* F_O defect in amorphous InGaZnO4, charge -1, as a fluoride ion, with two electrons trapped near it, with F bonded to Ga at 2.03 Å, In at 2.11 Å: r2SCAN meta-GGA (remark: a learned potential made the glass; in a larger cell the conduction band may take its electrons) highest local vibrational mode frequency of the defect (harmonic, frozen host) 394 1/cm, Bader partial charge on that fluorine -0.77 e
* amorphous SiO2 with 4.1 OH per nm², reaction Ru(tmm)(CO)3 → Ru(tmm)(CO)2* + CO (Ru(tmm)(CO)3 = tricarbonyl(trimethylenemethane)ruthenium) at a full inhibitor layer of (tert-butyl)(dimethylamino)dimethylsilane (bound by SiMe2(tBu)(NMe2) + H* → SiC6H15* + C2H7N; 2.1 per nm²), less one molecule per cell,, 1.45 nm² cell, gas at 10 Pa: transition-state theory on ωB97M-V//r²SCAN+rVV10 (remark: not checked against measurements; one patch of a glass that a learned potential made; the slab has a lower form; with estimated vibrations) activation energy for reaction out of the adsorbed state from the Arrhenius equation at 250 °C 1.59 eV, log k (base 10, k in s⁻¹) for the surface reaction from the adsorbed state at 250 °C -3.4, log10 of the reverse rate constant in s⁻¹ at 250 °C 9.7, log10 of the reaction probability at 250 °C -14.8